Calculated properties

[r2SCAN] Ti2Zr (space group #63): N_4d(EF) of Zr in states/(eV·Zr atom) = 0.55, N_3d(EF) of Ti in states/(eV·Ti atom) = 0.87
[r2SCAN] La3Pt3Ga8 (space group C2/m): unscreened plasma frequency = 3.02 eV, root-mean-square Fermi velocity = 4.22 ×10⁵ m/s, ρλ = 24.9 ×10⁻¹⁶ Ω m², minimum unscreened plasma frequency = 2.29 eV, max. plasma freq. = 3.88 eV, ρλ product along the best axis = 14.3 ×10⁻¹⁶ Ω m²